First-principles data

GGA-PBEsol gives grain boundary diffusion of S in bcc Mo along the Σ5(310)[001] symmetric tilt boundary (remark: the same calculation in r2SCAN missed its lab check) an energy penalty for substitutional occupancy by S relative to its most stable state there of 0.58 eV and a relative energy of the S interstitial or interstitialcy, referenced to the most stable S state there of 0.00 eV.